Simulation summary

Formula & Space group & Case & Functional & Remark & Surface energy [J/m2] \\
\hline
3C-SrIrO3 & - & (0 1 1) facet & DFT (r2SCAN) & - & 1.2 \\
Ag2ReCl6 (silver rhenium chloride) & R-3, #148 & (10-17) facet & r²SCAN+rVV10 & - & 0.2 \\
MgTiN2 & R-3m & (10-14) surface & r²SCAN+rVV10 & - & 1.4 \\
TlV3O9 (thallium vanadium oxide) & C2/c, #15 & (1 0 0) facet & DFT (r2SCAN) & - & 0.6 \\
intermetallic CaNi3 & R-3m, #166 & (0001) facet & DFT (r2SCAN) & - & 1.2 \\
TiNb4Mo3 & R-3m & (02-21) surface & DFT (PBEsol) & - & 2.9 \\
NdFeGe2 & P21/m & (111) surface, no spin & DFT-LDA & - & 1.4 \\
intermetallic Tc2Al & I4/mmm, #139 & (1 0 7) facet & DFT (r2SCAN) & - & 3.0 \\
AgMnInTe3 & I-42d & (103) surface & DFT (r2SCAN) & - & 0.4 \\
Zr3SiC & Cmcm, #63 & (0 0 1) facet & DFT (r2SCAN) & - & 2.2 \\
intermetallic Sc2OsZn & Fm-3m, #225 & (3 1 1) facet & r²SCAN+rVV10 & - & 2.0 \\
ordered Mg0.125Zn0.875O & P3m1, #156 & (21-30) facet & r²SCAN+rVV10 & - & 1.4 \\
VMo5B4 (vanadium molybdenum boride) & P4/m, #83 & (1 0 0) facet & DFT (r2SCAN) & - & 3.4 \\
HgTeSe2 & P42/ncm, #138 & (1 1 0) facet & r²SCAN+rVV10 & - & 0.3 \\
BeZnSn2As4 (beryllium zinc tin arsenide) & I-4, #82 & (1 0 1) facet & r²SCAN+rVV10 & may be polar & 1.0 \\
α-MnMoO4-type CrVO4 & - & (1 1 0) facet & r²SCAN+U & - & 0.7 \\
Rb2Zn3SiP4 & C222 & (010) surface & r²SCAN+rVV10 & may be polar & 1.0 \\
Hf6Zr3N (hafnium zirconium nitride) & Cmc21, #36 & (0 4 1) facet & DFT (r2SCAN) & - & 2.0 \\
ordered Mg0.75Cd0.25S & P-43m, #215 & (2 1 0) facet & r²SCAN+rVV10 & - & 1.0 \\
Ho3ScO6 (holmium scandium oxide) & R-3, #148 & (11-23) facet & DFT (r2SCAN) & - & 1.5 \\
LiMgAlMo3O12 & R-3 & (11-26) surface & DFT (r2SCAN) & perhaps lowered by a distortion & 0.5 \\
LiY3Te4 (lithium yttrium telluride) & I4/mmm, #139 & (0 0 1) facet & r²SCAN+rVV10 & - & 0.5 \\
alpha-La(IO3)3 & - & (1 0 0) facet & DFT (r2SCAN) & - & 0.4 \\
Nb2PtTe6 (niobium platinum telluride) & C2/m, #12 & (2 0 -1) facet & r²SCAN+D4 & - & 0.2 \\
SrCaMn(PO4)2 & P-1 & (01-1) surface & r²SCAN+U & - & 0.5 \\
Cs2Te3 (cesium telluride) & Pnma, #62 & (1 0 1) facet & DFT (r2SCAN) & - & 0.1 \\
Bi2TeSe2 & Pnma & (201) surface & r²SCAN+rVV10 & - & 0.3 \\
Cu2MnSiS4 & I-4, #82 & (1 0 0) facet & DFT (r2SCAN) & - & 0.8 \\
Ac6OsO12 & R-3 & (0001) surface & DFT (r2SCAN) & - & 0.7 \\
Na3HgF7 (sodium mercury fluoride) & P1, #1 & (0 1 0) facet & DFT (r2SCAN) & may be polar & 0.2 \\
Li5NbO5 (lithium niobium oxide) & P-1, #2 & (1 1 0) facet & DFT (r2SCAN) & - & 0.6 \\
Pd3Ge4 (palladium germanide) & R-3m, #166 & (10-11) facet & r²SCAN+rVV10 & - & 1.0 \\